Task: estimate the HSE06 result for a C–Sn defect pair ($\mathrm{C_{O}}$–$\mathrm{Sn_{Si}}$) in α-quartz SiO$_2$ (lowest formation energy configuration for each q) (remark: the spin is unsure; not checked against measurements).
Answer: ΔE$_f$ (q = 0) at a hydrostatic volume change ΔV/V$_0$ = -1.5% 70 meV, ΔE$_f$ (q = 0) at a hydrostatic volume change ΔV/V$_0$ = +1.5% -63 meV, formation enthalpy change of the defect in charge state 0 with -2% equibiaxial strain in the (001) plane 162 meV, formation enthalpy change of the defect in charge state 0 with +2% equibiaxial strain in the (001) plane -135 meV, E$_{form}$(ε = -1%) − E$_{form}$(ε = 0), uniaxial σ ∥ [100], q = 0, lowest-energy orientation 4 meV and E$_{form}$(ε = +1%) − E$_{form}$(ε = 0), uniaxial σ ∥ [100], q = 0, lowest-energy orientation -86 meV

Q: What does HSE06 give for a Bi–C defect pair ($\mathrm{Bi_{Ge}}$–$\mathrm{C_{Ge}}$) in Ge (lowest formation energy configuration for each q)?
A: The hydrostatic strain-induced shift in formation energy for charge state q = +1 at ΔV/V = -1.5%, with E$_F$ at the valence band maximum is -69 meV, the hydrostatic strain-induced shift in formation energy for charge state q = +1 at ΔV/V = +1.5%, with E$_F$ at the valence band maximum is 66 meV, the E$_f$(ε) − E$_f$(0) for charge state q = +1 with E$_F$ at the VBM, biaxial strain ε = -2% in the (001) plane, most favorable orientation is -29 meV, the E$_f$(ε) − E$_f$(0) for charge state q = +1 with E$_F$ at the VBM, biaxial strain ε = +2% in the (001) plane, most favorable orientation is 283 meV, the ΔE$_{form}$ (-1% strain, uniaxial stress ∥ [110], q = +1, E$_F$ at VBM, most stable orientation) is 30 meV and the ΔE$_{form}$ (+1% strain, uniaxial stress ∥ [110], q = +1, E$_F$ at VBM, most stable orientation) is 63 meV.

Task: estimate the HSE06 result for an O–Sc defect pair ($\mathrm{O_{N}}$–$\mathrm{Sc_{Ga}}$) in GaN (lowest formation energy configuration for each q) (remark: not checked against measurements).
Answer: hydrostatic strain-induced shift in formation energy for charge state q = +1 at ΔV/V = -1.5%, with E$_F$ at the valence band maximum 107 meV, hydrostatic strain-induced shift in formation energy for charge state q = +1 at ΔV/V = +1.5%, with E$_F$ at the valence band maximum -105 meV, strain-induced shift in formation energy under -2% in-plane biaxial strain on (001), q = +1, E$_F$ = E$_{VBM}$ 344 meV, strain-induced shift in formation energy under +2% in-plane biaxial strain on (001), q = +1, E$_F$ = E$_{VBM}$ -223 meV, ΔE$_{form}$ (-1% strain, uniaxial stress ∥ [100], q = +1, E$_F$ at VBM, most stable orientation) 84 meV and ΔE$_{form}$ (+1% strain, uniaxial stress ∥ [100], q = +1, E$_F$ at VBM, most stable orientation) -32 meV

Task: estimate the HSE06 result for Mg on Si's site next to interstitial H in 4H-SiC (space group P63mc) (in its lowest form at each charge) (remark: not checked against measurements).
Answer: ΔE$_f$ (q = 0) at a hydrostatic volume change ΔV/V$_0$ = -1.5% 213 meV, ΔE$_f$ (q = 0) at a hydrostatic volume change ΔV/V$_0$ = +1.5% -215 meV, formation enthalpy change of the defect in charge state 0 with -2% equibiaxial strain in the (001) plane 503 meV, formation enthalpy change of the defect in charge state 0 with +2% equibiaxial strain in the (001) plane -537 meV, E$_{form}$(ε = -1%) − E$_{form}$(ε = 0), uniaxial σ ∥ [100], q = 0, lowest-energy orientation 70 meV and E$_{form}$(ε = +1%) − E$_{form}$(ε = 0), uniaxial σ ∥ [100], q = 0, lowest-energy orientation -139 meV

Q: What does HSE06 give for Al on Zr's site next to Ga on Zr's site in monoclinic ZrO2 (space group P21/c) (in its lowest form at each charge) (remark: not checked against measurements)?
A: The hydrostatic strain-induced shift in formation energy for charge state q = -2 at ΔV/V = -1.5%, with E$_F$ at the valence band maximum is -74 meV, the hydrostatic strain-induced shift in formation energy for charge state q = -2 at ΔV/V = +1.5%, with E$_F$ at the valence band maximum is 103 meV, the strain-induced shift in formation energy under -2% in-plane biaxial strain on (001), q = -2, E$_F$ = E$_{VBM}$ is -380 meV, the strain-induced shift in formation energy under +2% in-plane biaxial strain on (001), q = -2, E$_F$ = E$_{VBM}$ is 270 meV, the ΔE$_f$ (q = -2, E$_F$ = E$_{VBM}$) at -1% strain under uniaxial stress along [100] is 24 meV and the ΔE$_f$ (q = -2, E$_F$ = E$_{VBM}$) at +1% strain under uniaxial stress along [100] is -16 meV.

Task: estimate the HSE06 result for a C–Ta defect pair ($\mathrm{C_{O}}$–$\mathrm{Ta_{Hf}}$) in ordered Hf$_{0.5}$Zr$_{0.5}$O$_2$ (space group Pc) (atomically ordered alloy, global-minimum geometry for each charge state q) (remark: not checked against measurements).
Answer: hydrostatic strain-induced shift in formation energy for charge state q = +3 at ΔV/V = -1.5%, with E$_F$ at the valence band maximum 86 meV, hydrostatic strain-induced shift in formation energy for charge state q = +3 at ΔV/V = +1.5%, with E$_F$ at the valence band maximum -105 meV, strain-induced shift in formation energy under -2% in-plane biaxial strain on (001), q = +3, E$_F$ = E$_{VBM}$ 178 meV, strain-induced shift in formation energy under +2% in-plane biaxial strain on (001), q = +3, E$_F$ = E$_{VBM}$ -257 meV, ΔE$_f$ (q = +3, E$_F$ = E$_{VBM}$) at -1% strain under uniaxial stress along [100] 52 meV and ΔE$_f$ (q = +3, E$_F$ = E$_{VBM}$) at +1% strain under uniaxial stress along [100] -54 meV

Task: estimate the HSE06 result for a Ca–Mg defect pair ($\mathrm{Ca_{Al}}$–$\mathrm{Mg_{Al}}$) in AlN (lowest formation energy configuration for each q) (remark: the spin is unsure; not checked against measurements).
Answer: hydrostatic strain-induced shift in formation energy for charge state q = +1 at ΔV/V = -1.5%, with E$_F$ at the valence band maximum 338 meV, hydrostatic strain-induced shift in formation energy for charge state q = +1 at ΔV/V = +1.5%, with E$_F$ at the valence band maximum -334 meV, strain-induced shift in formation energy under -2% in-plane biaxial strain on (001), q = +1, E$_F$ = E$_{VBM}$ 610 meV, strain-induced shift in formation energy under +2% in-plane biaxial strain on (001), q = +1, E$_F$ = E$_{VBM}$ -692 meV, ΔE$_{form}$ (-1% strain, uniaxial stress ∥ [100], q = +1, E$_F$ at VBM, most stable orientation) 103 meV and ΔE$_{form}$ (+1% strain, uniaxial stress ∥ [100], q = +1, E$_F$ at VBM, most stable orientation) -122 meV

Task: estimate the HSE06 result for substitutional Hg on the Sn site ($\mathrm{Hg_{Sn}}$) in rutile SnO$_2$ (lowest formation energy configuration for each q) (remark: the supercell may bias an open shell's anisotropy; not checked against measurements).
Answer: ΔE$_f$ (q = 0) at a hydrostatic volume change ΔV/V$_0$ = -1.5% 86 meV, ΔE$_f$ (q = 0) at a hydrostatic volume change ΔV/V$_0$ = +1.5% -86 meV, formation enthalpy change of the defect in charge state 0 with -2% equibiaxial strain in the (001) plane 86 meV, formation enthalpy change of the defect in charge state 0 with +2% equibiaxial strain in the (001) plane -86 meV, change in defect formation energy at -1% strain under uniaxial stress along [100], charge state 0 7 meV and change in defect formation energy at +1% strain under uniaxial stress along [100], charge state 0 -11 meV

Q: What does HSE06 give for a Ga–N defect pair ($\mathrm{Ga_{Mg}}$–$\mathrm{N_{O}}$) in MgO (lowest formation energy configuration for each q) (remark: the pair may not be bound; the supercell may bias an open shell's anisotropy; not checked against measurements)?
A: The hydrostatic strain-induced shift in formation energy for charge state q = +2 at ΔV/V = -1.5%, with E$_F$ at the valence band maximum is 85 meV, the hydrostatic strain-induced shift in formation energy for charge state q = +2 at ΔV/V = +1.5%, with E$_F$ at the valence band maximum is -83 meV, the E$_f$(ε) − E$_f$(0) for charge state q = +2 with E$_F$ at the VBM, biaxial strain ε = -2% in the (001) plane, most favorable orientation is 239 meV, the E$_f$(ε) − E$_f$(0) for charge state q = +2 with E$_F$ at the VBM, biaxial strain ε = +2% in the (001) plane, most favorable orientation is -145 meV, the ΔE$_{form}$ (-1% strain, uniaxial stress ∥ [110], q = +2, E$_F$ at VBM, most stable orientation) is 84 meV and the ΔE$_{form}$ (+1% strain, uniaxial stress ∥ [110], q = +2, E$_F$ at VBM, most stable orientation) is 43 meV.

Q: What does HSE06 give for Ba on Hf's site next to interstitial Cu in monoclinic HfO2 (space group P21/c) (in its lowest form at each charge) (remark: the supercell may bias an open shell's anisotropy; not checked against measurements)?
A: The ΔE$_f$ (q = 0) at a hydrostatic volume change ΔV/V$_0$ = -1.5% is 498 meV, the ΔE$_f$ (q = 0) at a hydrostatic volume change ΔV/V$_0$ = +1.5% is -520 meV, the formation enthalpy change of the defect in charge state 0 with +2% equibiaxial strain in the (001) plane is -990 meV, the change in defect formation energy at -1% strain under uniaxial stress along [100], charge state 0 is 236 meV and the change in defect formation energy at +1% strain under uniaxial stress along [100], charge state 0 is -246 meV.

Q: What does HSE06 give for Mg on Al's site next to Zn on Al's site in α-Al2O3 (space group R-3c) (in its lowest form at each charge) (remark: the supercell may bias an open shell's anisotropy; not checked against measurements)?
A: The ΔE$_f$ (q = 0) at a hydrostatic volume change ΔV/V$_0$ = -1.5% is 217 meV, the ΔE$_f$ (q = 0) at a hydrostatic volume change ΔV/V$_0$ = +1.5% is -219 meV, the formation enthalpy change of the defect in charge state 0 with -2% equibiaxial strain in the (001) plane is 418 meV, the formation enthalpy change of the defect in charge state 0 with +2% equibiaxial strain in the (001) plane is -484 meV, the E$_{form}$(ε = -1%) − E$_{form}$(ε = 0), uniaxial σ ∥ [100], q = 0, lowest-energy orientation is 48 meV and the E$_{form}$(ε = +1%) − E$_{form}$(ε = 0), uniaxial σ ∥ [100], q = 0, lowest-energy orientation is -100 meV.

Q: What does HSE06 give for a C–Li defect pair ($\mathrm{C_{As}}$–$\mathrm{Li_{i}}$) in GaAs (lowest formation energy configuration for each q)?
A: The ΔE$_f$ (q = 0) at a hydrostatic volume change ΔV/V$_0$ = -1.5% is -139 meV, the ΔE$_f$ (q = 0) at a hydrostatic volume change ΔV/V$_0$ = +1.5% is 133 meV, the ΔE$_f$ at -2% biaxial strain in the (001) plane, lowest-energy defect orientation, q = 0 is -212 meV, the ΔE$_f$ at +2% biaxial strain in the (001) plane, lowest-energy defect orientation, q = 0 is 206 meV, the E$_{form}$(ε = -1%) − E$_{form}$(ε = 0), uniaxial σ ∥ [110], q = 0, lowest-energy orientation is -55 meV and the E$_{form}$(ε = +1%) − E$_{form}$(ε = 0), uniaxial σ ∥ [110], q = 0, lowest-energy orientation is 48 meV.

Task: estimate the HSE06 result for a Si–vacancy defect pair ($\mathrm{Si_{In}}$–$\mathrm{V_{In}}$) in InP (lowest formation energy configuration for each q).
Answer: hydrostatic strain-induced shift in formation energy for charge state q = -2 at ΔV/V = -1.5%, with E$_F$ at the valence band maximum -256 meV, hydrostatic strain-induced shift in formation energy for charge state q = -2 at ΔV/V = +1.5%, with E$_F$ at the valence band maximum 224 meV, E$_f$(ε) − E$_f$(0) for charge state q = -2 with E$_F$ at the VBM, biaxial strain ε = -2% in the (001) plane, most favorable orientation -517 meV, E$_f$(ε) − E$_f$(0) for charge state q = -2 with E$_F$ at the VBM, biaxial strain ε = +2% in the (001) plane, most favorable orientation -58 meV, ΔE$_{form}$ (-1% strain, uniaxial stress ∥ [110], q = -2, E$_F$ at VBM, most stable orientation) -189 meV and ΔE$_{form}$ (+1% strain, uniaxial stress ∥ [110], q = -2, E$_F$ at VBM, most stable orientation) -25 meV

Q: What does HSE06 give for a Ti–Zn defect pair ($\mathrm{Ti_{In}}$–$\mathrm{Zn_{In}}$) in bixbyite In$_2$O$_3$ (space group Ia$\bar{3}$) (lowest formation energy configuration for each q) (remark: not checked against measurements)?
A: The ΔE$_f$ (q = 0) at a hydrostatic volume change ΔV/V$_0$ = -1.5% is -167 meV, the ΔE$_f$ (q = 0) at a hydrostatic volume change ΔV/V$_0$ = +1.5% is 152 meV, the ΔE$_f$ at -2% biaxial strain in the (001) plane, lowest-energy defect orientation, q = 0 is -251 meV, the ΔE$_f$ at +2% biaxial strain in the (001) plane, lowest-energy defect orientation, q = 0 is 165 meV, the E$_{form}$(ε = -1%) − E$_{form}$(ε = 0), uniaxial σ ∥ [110], q = 0, lowest-energy orientation is -68 meV and the E$_{form}$(ε = +1%) − E$_{form}$(ε = 0), uniaxial σ ∥ [110], q = 0, lowest-energy orientation is 13 meV.